First-principles data

| formula | symmetry | case | functional | remark | ionization potential [eV] |
|---|---|---|---|---|---|
| MnGa2F6 | C2/c, monoclinic | (11-1)-oriented surface, terminated by F (out of GaF4) over Ga, GaF3 (out of GaF4) and F, from the bulk band edges | HSE06 | - | 8.1 |
| La2ZnTiO6 | P21/c | (001) surface, ending in half a plane of La2O2 over 2 O, ZnTi, 2 O, La2O2 and 2 O, from the bulk band edges | r2SCAN | - | 4.0 |
| BaVO2(AsO4) | P21/c, monoclinic | (011)-oriented surface, terminated by O over O and BaAs, from the bulk band edges | r2SCAN | - | 7.5 |
| NaNdO2 | I41/amd, tetragonal | (101)-oriented surface, terminated by Na over O, from the bulk band edges | r2SCAN | 4f levels left out | 4.8 |
| SiAs4Se8 | F-43m | (311) surface, ending in half a plane of Se over Si and 2 As, from the bulk band edges | r²SCAN+rVV10 | - | 5.3 |
| ordered Hg0.5Cd0.5Se | Cm, monoclinic | (11-3)-oriented surface, terminated by HgCdSe2 over HgCdSe2, from the bulk band edges | HSE06 | - | 6.0 |
| C4H12CaO10 | P-1, triclinic | (010)-oriented surface, terminated by H over H and H, from the bulk band edges | HSE06 | - | 6.5 |
| TbFe3(BO3)4 | R32 | (10-11) surface, ending in 2 O over Fe, from the bulk band edges | r²SCAN+U | 4f levels left out | 7.5 |
| TiV2O4 | Fd-3m, cubic | (100)-oriented surface, terminated by V2O4 over Ti, from the bulk band edges | HSE06 | - | 4.0 |
| Y4TiO4Se4 | C2/m, monoclinic | (010)-oriented surface, terminated by Se (out of Y4TiO4Se4) over Y4TiO4Se3 (out of Y4TiO4Se4) and Y4TiO4Se4, from the bulk band edges | r2SCAN | - | 5.8 |
| InSbS3 | Pnma, orthorhombic | (001)-oriented surface, terminated by S over Sb, from the bulk band edges | HSE06 | - | 6.5 |
| NdP5 | P21/m, monoclinic | (110)-oriented surface, terminated by P over P and P, from the bulk band edges | r2SCAN | 4f levels left out | 5.2 |